DFT results

We ran HSE06 on Ga2IrRuSr (I-4m2) and found that its electronic density of states near the Fermi level (within about 0.2 eV) is 0.496 states/eV per atom.

When the AsCrTe (1 0 0) surface (Pca21) (d_slab = 9.4 Å) is calculated with HSE06, the CBM depth below vacuum is 4.79 eV.

We ran vdW-DF-C09 on tin replacing hafnium (Sn_Hf) (next to 2 S and 4 Se) in a sheet of Hf2S7Se3Zr3 (on 1 of 4 sublattice sites) (remark: doubtful: it includes the strain energy of another functional's geometry) and found that its substitutional energy is 3.75 eV.

When the La2PtSe (11-20) surface (P63/mmc) (d_slab = 10.3 Å) is calculated with r²SCAN, the electronic density of states near the Fermi level (within about 0.2 eV) is 0.698 states/eV per atom.

We ran PET-MAD-S 1.6 (machine-learned potential) on the BiISe (0 1 0) surface (Pnma) (d_slab = 6.3 Å) and found that its γ_surf is 0.40 J/m2.

We ran r²SCAN+SOC on a neutral Ga interstitial in In5GaP3As3 (Pm) (24-atom cell, from the pure elements) and found that its energy of formation is 2.66 eV.

When BaCs2S4Zn2 (C2/m) is calculated with PBEsol, the V/N is 29.0 Å³ per atom.

We ran MACE-MPA-0 (machine-learned potential) on the CoGe2PdSi2 (11-20) surface (R3m) (d_slab = 5.9 Å) and found that its γ_surf is 0.99 J/m2.

We ran HSEsol on the (100) surface of MgZnSe2 (Pmn21) (8.2 Å film) and found that its theoretical minimum direct band gap is 3.259 eV.

When a (110) film of Mg8La (about 14 Å thick ({100} on the underlying cubic axes), with Cd for the outermost Mg) is calculated with BEEF-vdW, the electronic density of states near the Fermi level (within about 0.2 eV) is 0.526 states/eV per atom.

When selenium replacing tellurium (Se_Te) (site 1 of 2) in S3Sn2Te (P1) (on 1 of 4 sublattice sites) is calculated with rVV10, the substitutional energy is -0.45 eV.

We ran MN15 on Pb2MgGeSe2S2 (C2) (remark: doubtful: it includes the strain energy of another functional's geometry) and found that its E_mix (ref. Pb2MgGeS4 and Pb2MgGeSe4, both Pmm2) is 2.185 meV/atom.

We ran rVV10 on a neutral vacant hafnium site (Va_Hf) (site 2 of 4) in Hf4SSe3Te4 (Pm) (24 atoms per supercell) (remark: doubtful: the cell, or its vacuum, may be too small for this result) and found that its average outward movement of the atoms coordinating the defect site is 0.048 Å and its greatest distance moved by any host atom is 0.631 Å.

When InS6Ti3 (P-3m1) is calculated with r²SCAN, the electronic density of states near the Fermi level (within about 0.4 eV) is 0.388 states/eV per atom.

We ran SOGGA on the (110) surface of Hf2ZrTaSi2 (Fmm2) (8.9 Å film) (remark: doubtful: it includes the strain energy of another functional's geometry) and found that its γ_surf is 2.64 J/m2.

We ran HISS on Hf2PdSi2 (C2/m) and found that its electronic density of states near the Fermi level (within about 0.2 eV) is 0.288 states/eV per atom.